{"formula": "Y-124 (Y-124)", "xc": "r2SCAN", "perceptual lightness L*": 57, "a*": 4, "CIELAB b*": 6, "C*": 7}